Simulation summary

When PH3 on (1×1)-H/Ru(0001), H at fcc sites (undissociated, 0.99 molecules/nm²) is calculated with r2SCAN+rVV10, the shortest bond from adsorbate P to surface Ru is 2.29 Å and the largest P-H bond length change, adsorbed minus free molecule is -0.008 Å.